Computed values

Crystal	Symmetry	Functional	Result	experiment
orthorhombic Fe$_{5}$AlSi$_{4}$	No. 19	DFT-r2SCAN	crystallographic density D$_{x}$ 6.18 g/cm^3; energy above the convex hull of competing phases 39 meV atom⁻¹; cohesive energy (E$_{coh}$) 4.82 eV/atom; total DOS at the Fermi energy 0.49 per eV per atom	-
orthorhombic Tb$_{3}$Cu$_{4}$Sn$_{4}$	No. 71	r2SCAN+rVV10	crystallographic density D$_{x}$ 8.97 g/cm^3; energy above the convex hull of competing phases -23 meV atom⁻¹; total DOS at the Fermi energy 0.19 per eV per atom	-
orthorhombic AlTeI	No. 58	DFT-r2SCAN	crystallographic density D$_{x}$ 3.95 g/cm^3; energy above the convex hull of competing phases -20 meV atom⁻¹; cohesive energy (E$_{coh}$) 3.05 eV/atom	-
monoclinic Al$_{2}$Si$_{2}$O$_{7}$	No. 15	r2SCAN+rVV10	crystallographic density D$_{x}$ 3.22 g/cm^3; energy above the convex hull of competing phases 13 meV atom⁻¹; cohesive energy (E$_{coh}$) 6.56 eV/atom	Al2Si2O7 (metakaolinite): density 2.6 g/cm³ (298 K)
orthorhombic PbGa$_{2}$O$_{4}$	No. 40	DFT-r2SCAN	crystallographic density D$_{x}$ 6.43 g/cm^3; energy above the convex hull of competing phases 1 meV atom⁻¹; cohesive energy (E$_{coh}$) 4.68 eV/atom	-
triclinic KNa$_{7}$Al$_{8}$Si$_{8}$O$_{32}$	No. 1	DFT-r2SCAN	crystallographic density D$_{x}$ 2.65 g/cm^3; energy above the convex hull of competing phases 1 meV atom⁻¹; cohesive energy (E$_{coh}$) 5.94 eV/atom	-
rhombohedral InMoF$_{6}$	No. 148	r2SCAN+U	crystallographic density D$_{x}$ 4.68 g/cm^3; energy above the convex hull of competing phases 2 meV atom⁻¹	-
rhombohedral SrCoF$_{6}$	No. 166	r2SCAN+U	crystallographic density D$_{x}$ 4.45 g/cm^3; energy above the convex hull of competing phases -89 meV atom⁻¹	-
K2Cu(CO3)2	Fdd2	r2SCAN+rVV10	crystallographic density D$_{x}$ 2.92 g/cm^3; energy above the convex hull of competing phases -21 meV atom⁻¹; cohesive energy (E$_{coh}$) 5.14 eV/atom	density 2.79 g/cm³ (single crystal)
trigonal HgPdSeO$_{6}$	No. 163	r2SCAN+rVV10	crystallographic density D$_{x}$ 7.51 g/cm^3; cohesive energy (E$_{coh}$) 3.35 eV/atom	-
monoclinic ZrTiTe$_{3}$	No. 11	DFT-r2SCAN	crystallographic density D$_{x}$ 6.33 g/cm^3; energy above the convex hull of competing phases 20 meV atom⁻¹; cohesive energy (E$_{coh}$) 4.39 eV/atom; total DOS at the Fermi energy 0.45 per eV per atom	-
IrVO5	C2/c	r2SCAN+U	crystallographic density D$_{x}$ 5.86 g/cm^3; energy above the convex hull of competing phases 54 meV atom⁻¹; total DOS at the Fermi energy 0.11 per eV per atom	-
orthorhombic ZnSnAsP	No. 24	r2SCAN+rVV10	crystallographic density D$_{x}$ 5.10 g/cm^3; energy above the convex hull of competing phases 5 meV atom⁻¹; cohesive energy (E$_{coh}$) 3.19 eV/atom	-
tetragonal KAg$_{9}$Zn$_{2}$	No. 141	DFT-r2SCAN	crystallographic density D$_{x}$ 8.26 g/cm^3; energy above the convex hull of competing phases 32 meV atom⁻¹; cohesive energy (E$_{coh}$) 2.46 eV/atom; total DOS at the Fermi energy 0.33 per eV per atom	-
tetragonal CuGaSnS$_{4}$	No. 82	r2SCAN+rVV10	crystallographic density D$_{x}$ 4.19 g/cm^3; energy above the convex hull of competing phases 39 meV atom⁻¹; cohesive energy (E$_{coh}$) 3.87 eV/atom	-
beta-MgMoO$_{4}$	-	r2SCAN+U	crystallographic density D$_{x}$ 3.81 g/cm^3; energy above the convex hull of competing phases -45 meV atom⁻¹	-
monoclinic Cu$_{2}$HgGeSeS$_{3}$	No. 8	DFT-r2SCAN	crystallographic density D$_{x}$ 5.78 g/cm^3; energy above the convex hull of competing phases 24 meV atom⁻¹; cohesive energy (E$_{coh}$) 3.30 eV/atom	-
monoclinic Bi$_{4}$Ti$_{3}$O$_{12}$	No. 9	r2SCAN+U	crystallographic density D$_{x}$ 7.95 g/cm^3; energy above the convex hull of competing phases -13 meV atom⁻¹	Bi4Ti3O12 (orthorhombic, Aea2): density 7.85 g/cm³
hexagonal SrCuP	No. 194	DFT-r2SCAN	crystallographic density D$_{x}$ 4.88 g/cm^3; energy above the convex hull of competing phases -127 meV atom⁻¹; cohesive energy (E$_{coh}$) 3.99 eV/atom; total DOS at the Fermi energy 0.05 per eV per atom	-
tetragonal CrNbO$_{4}$	No. 109	r2SCAN+U	crystallographic density D$_{x}$ 5.30 g/cm^3; energy above the convex hull of competing phases 8 meV atom⁻¹	-
cubic ZrRhAs	No. 216	DFT-r2SCAN	crystallographic density D$_{x}$ 7.98 g/cm^3; energy above the convex hull of competing phases 9 meV atom⁻¹; cohesive energy (E$_{coh}$) 5.82 eV/atom	-
hexagonal ScPdSn	No. 190	DFT-r2SCAN	crystallographic density D$_{x}$ 7.69 g/cm^3; energy above the convex hull of competing phases -37 meV atom⁻¹; cohesive energy (E$_{coh}$) 4.66 eV/atom; total DOS at the Fermi energy 0.33 per eV per atom	-
orthorhombic Ca$_{3}$In$_{2}$As$_{4}$	No. 58	r2SCAN+rVV10	crystallographic density D$_{x}$ 4.70 g/cm^3; energy above the convex hull of competing phases -16 meV atom⁻¹; cohesive energy (E$_{coh}$) 3.73 eV/atom	Ca3In2As4 (orthorhombic): density 4.69 g/cm³ (calculated from X-ray cell)
Pr2Ga	Pnma	DFT-r2SCAN	crystallographic density D$_{x}$ 6.72 g/cm^3; energy above the convex hull of competing phases 18 meV atom⁻¹; total DOS at the Fermi energy 0.88 per eV per atom	-
monoclinic BaSrMgSi$_{2}$O$_{7}$	No. 4	DFT-r2SCAN	crystallographic density D$_{x}$ 3.98 g/cm^3; energy above the convex hull of competing phases 1 meV atom⁻¹; cohesive energy (E$_{coh}$) 6.13 eV/atom	-
rhombohedral Sc$_{2}$SnSb	No. 166	optB86b-vdW	crystallographic density D$_{x}$ 5.50 g/cm^3; energy above the convex hull of competing phases 124 meV atom⁻¹; total DOS at the Fermi energy 0.44 per eV per atom	-
monoclinic Lu$_{2}$Co$_{3}$Si$_{5}$	No. 15	DFT-r2SCAN	crystallographic density D$_{x}$ 7.87 g/cm^3; energy above the convex hull of competing phases -6 meV atom⁻¹; cohesive energy (E$_{coh}$) 5.31 eV/atom; total DOS at the Fermi energy 0.30 per eV per atom	-
K2Al2As2O7	P-3m1	DFT-r2SCAN	crystallographic density D$_{x}$ 3.09 g/cm^3; energy above the convex hull of competing phases -32 meV atom⁻¹; cohesive energy (E$_{coh}$) 4.99 eV/atom	-
hexagonal CaNi$_{4}$B	No. 191	DFT-PBEsol	crystallographic density D$_{x}$ 6.57 g/cm^3; energy above the convex hull of competing phases -7 meV atom⁻¹; total DOS at the Fermi energy 0.50 per eV per atom	-
Ta4Mn3Os	Pmmm	DFT-r2SCAN	crystallographic density D$_{x}$ 15.31 g/cm^3; energy above the convex hull of competing phases 19 meV atom⁻¹; cohesive energy (E$_{coh}$) 6.41 eV/atom; total DOS at the Fermi energy 0.24 per eV per atom	-
trigonal Ti$_{6}$O	No. 162	DFT-r2SCAN	crystallographic density D$_{x}$ 4.72 g/cm^3; energy above the convex hull of competing phases 12 meV atom⁻¹; cohesive energy (E$_{coh}$) 5.30 eV/atom; total DOS at the Fermi energy 0.62 per eV per atom	-
tetragonal Zr$_{3}$Si$_{2}$	No. 127	revTPSS	crystallographic density D$_{x}$ 5.97 g/cm^3; total DOS at the Fermi energy 0.80 per eV per atom	density 5.9 g/cm³ (tetragonal, theoretical density)